one Sr atom on free-standing monolayer 1H-WS2 with O in place of one S of the upper face; HSE06+rVV10 on r2SCAN+rVV10 geometries (remark: the same calculation in r2SCAN+rVV10 missed its lab check); E_sheet + E_free atom − E_sheet+atom at the most stable site: 1.78 eV; energy at the penetration transition state, referenced to the free atom: 7.28 eV; energy relative to an adatom on the pristine sheet at its deepest site: -0.74 eV; transition-state energy of through-layer migration, adatom on the pristine layer as reference: 8.33 eV
Cu (Fm-3m), pair of substitutional Zn and Cl atoms on the Cu sublattice, 108-site supercell; PBEsol on rescaled r2SCAN geometries (remark: the same calculation in r2SCAN missed its lab check on indium's pairs in Cu and Ag); E_bind for the most energetically favourable geometry found (positive if bound): 0.010 eV
one B atom on free-standing monolayer h-BN with a six-atom hole (one ring); RPBE-D3(0) on r2SCAN+rVV10 geometries (remark: barely checked against measurements); atomic binding energy at the strongest binding site (free-atom reference, exothermic positive): 6.49 eV; deepest-site energy referenced to an adatom on the defect-free sheet: -5.92 eV
CuAl2 (I4/mcm), C-F pair (interstitial C and interstitial F), θ phase structure, 96-site supercell, 3.85 Å apart, sharing 1 host neighbour, C beside 5 Al, F beside 2 Al; RPBE on rescaled r2SCAN geometries (remark: not checked against measurements; the interaction reaches far, so further shells and periodic images may matter); binding energy Eb (positive values indicate an attractive interaction): 0.129 eV
Ru (P63/mmc), Mn-H pair (Mn on Ru's site and interstitial H), 96-site supercell; PBEsol on rescaled r2SCAN geometries (remark: not checked against measurements; the functionals find different magnetic states); E_bind for the most energetically favourable geometry found (positive if bound): 0.113 eV
single Si atom on free-standing graphene, V6 pore, 6 rim C–F terminations (one F per rim atom); r2SCAN+rVV10 (remark: barely checked against measurements; a lower state that displaces an atom of the sheet isn't counted); atomic binding energy at the strongest binding site (free-atom reference, exothermic positive): 1.41 eV; deepest-site energy referenced to an adatom on the defect-free sheet: -0.84 eV
Al (Fm-3m), W_Al-O_i pair, 108-site supercell, 3.44 Å apart, sharing 2 host neighbours, O beside 4 Al; PBEsol on rescaled r2SCAN geometries (remark: not checked against measurements; may not be converged with the k-mesh); binding energy Eb (positive values indicate an attractive interaction): 0.005 eV
Mo (Im-3m), Ru-F complex (substitutional Ru and off-center substitutional F on two Mo sites), 108-site supercell; PBEsol on rescaled r2SCAN geometries (remark: the same calculation in r2SCAN missed its lab check on indium's pairs in Cu and Ag; may include binding to the vacancy beside F); E_bind for the most energetically favourable geometry found (positive if bound): 0.381 eV
single Y adatom on a free-standing pristine 1T-PtS2 monolayer; r2SCAN+rVV10 (remark: this method missed its lab check; at its deepest site the atom has taken the place of one Pt, which it pushed off); E_sheet + E_free atom − E_sheet+atom at the most stable site: 6.27 eV; energy at the most stable site relative to bulk Y: -1.94 eV
single Ca atom on freestanding monolayer 1H-WSe2 with one W and its six coordinating Se atoms removed; rev-vdW-DF2 on r2SCAN+rVV10 geometries (remark: the same calculation in r2SCAN+rVV10 missed its lab check; the empty opening is metastable); E_sheet + E_free atom − E_sheet+atom at the most stable site: 5.08 eV; energy at the penetration transition state, referenced to the free atom: -5.07 eV; energy relative to an adatom on the pristine sheet at its deepest site: -4.43 eV; transition-state energy of through-layer migration, adatom on the pristine layer as reference: -4.42 eV
single P atom on free-standing monolayer 1H-WS2 with two S vacancies, one per face, as close together as possible; rev-vdW-DF2 on r2SCAN+rVV10 geometries (remark: barely checked against measurements); atomic binding energy at the strongest binding site (free-atom reference, exothermic positive): 4.45 eV; deepest-site energy referenced to an adatom on the defect-free sheet: -3.70 eV
Pb single atom + V_Se(top) in free-standing 1T-HfSe2 monolayer; RPBE on r2SCAN+rVV10 geometries (remark: the same calculation in r2SCAN+rVV10 missed its lab check); E_sheet + E_free atom − E_sheet+atom at the most stable site: 2.31 eV; energy relative to an adatom on the pristine sheet at its deepest site: -0.76 eV
one Nb atom on a free-standing trigonal-prismatic (1H) MoTe2 monolayer missing one Te atom from its upper face; r2SCAN+rVV10 (remark: this method missed its lab check); E_sheet + E_free atom − E_sheet+atom at the most stable site: 6.13 eV; energy at the most stable site relative to bulk Nb: 0.63 eV; energy relative to an adatom on the pristine sheet at its deepest site: -3.97 eV
Co (Fm-3m), Cu_Co-C_i pair, 108-site supercell, 1.93 Å apart, sharing 4 host neighbours, C beside 5 Co; RPBE on rescaled r2SCAN geometries (remark: not checked against measurements); binding energy Eb (positive values indicate an attractive interaction): -0.257 eV
single Re atom on freestanding monolayer 1H-WS2 with an O_S substitutional defect in the upper face; rev-vdW-DF2 on r2SCAN+rVV10 geometries (remark: the same calculation in r2SCAN+rVV10 missed its lab check; a lower state that displaces an atom of the sheet isn't counted); E_sheet + E_free atom − E_sheet+atom at the most stable site: 2.68 eV; energy relative to an adatom on the pristine sheet at its deepest site: -1.33 eV
one Ga atom on free-standing monolayer 1T-ZrS2 with two S vacancies, one in each face and as close as they can be; rev-vdW-DF2 on r2SCAN+rVV10 geometries (remark: the same calculation in r2SCAN+rVV10 missed its lab check; the empty opening is metastable); E_sheet + E_free atom − E_sheet+atom at the most stable site: 2.33 eV; energy relative to an adatom on the pristine sheet at its deepest site: 0.19 eV
single P atom on a pristine freestanding 1H-WSe2 monolayer; RPBE-D3(0) on r2SCAN+rVV10 geometries (remark: barely checked against measurements; a lower state that displaces an atom of the sheet isn't counted); atomic binding energy at the strongest binding site (free-atom reference, exothermic positive): 0.54 eV
single Pb atom adsorbed on a free-standing 1H-MoS2 monolayer containing one substitutional Nb at one Mo site; rev-vdW-DF2 on r2SCAN+rVV10 geometries (remark: the same calculation in r2SCAN+rVV10 missed its lab check); E_sheet + E_free atom − E_sheet+atom at the most stable site: 2.62 eV; energy at the penetration transition state, referenced to the free atom: 5.22 eV; energy relative to an adatom on the pristine sheet at its deepest site: -1.45 eV; transition-state energy of through-layer migration, adatom on the pristine layer as reference: 6.39 eV
one O guest atom on suspended monolayer graphene with a six-vacancy pore (one ring); HSE06-D3(BJ) on r2SCAN+rVV10 geometries (remark: barely checked against measurements; a lower site may be missing); atomic binding energy at the strongest binding site (free-atom reference, exothermic positive): 7.06 eV; adsorption energy vs ½ O2 at the lowest-energy site: -4.38 eV; deepest-site energy referenced to an adatom on the defect-free sheet: -5.46 eV
Rh (Fm-3m), H_i-O_i defect pair, 108-site supercell, 4.12 Å apart, sharing no host neighbours, H beside 6 Rh, O beside 4 Rh; RPBE on rescaled r2SCAN geometries (remark: not checked against measurements); binding energy Eb (positive values indicate an attractive interaction): 0.009 eV
one Cd atom on suspended single-layer 1H-WSe2 with two adjacent Se2 double vacancies, each an empty column; RPBE on r2SCAN+rVV10 geometries (remark: the same calculation in r2SCAN+rVV10 missed its lab check); E_sheet + E_free atom − E_sheet+atom at the most stable site: -0.37 eV; energy at the penetration transition state, referenced to the free atom: 0.91 eV; energy relative to an adatom on the pristine sheet at its deepest site: 0.22 eV; transition-state energy of through-layer migration, adatom on the pristine layer as reference: 0.77 eV
NiAl intermetallic (Pm-3m), fluorine-oxygen complex with each atom occupying its own nickel vacancy in an off-centre position, CsCl type structure, 108-site supercell, 2.35 Å apart, on lattice sites 2.86 Å apart, sharing no host neighbours, F beside 2 Al, O beside 4 Al and 1 Ni; PBEsol on rescaled r2SCAN geometries (remark: not checked against measurements; may include binding to the vacancies beside the guests; the interaction reaches far, so further shells and periodic images may matter); binding energy Eb (positive values indicate an attractive interaction): 0.856 eV
one S atom on free-standing monolayer 1H-WSe2 with one Se vacancy in the upper face; RPBE-D3(0) on r2SCAN+rVV10 geometries (remark: barely checked against measurements); atomic binding energy at the strongest binding site (free-atom reference, exothermic positive): 6.00 eV; deepest-site energy referenced to an adatom on the defect-free sheet: -4.32 eV
lone indium (In) atom on free-standing pristine monolayer h-BN, lattice stretched 4% in both in-plane directions; r2SCAN+rVV10 (remark: this method missed its lab check); E_sheet + E_free atom − E_sheet+atom at the most stable site: 0.35 eV; energy at the penetration transition state, referenced to the free atom: 7.43 eV; energy at the most stable site relative to bulk In: 2.29 eV; formation energy of the pass-through transition state, referenced to bulk In: 10.07 eV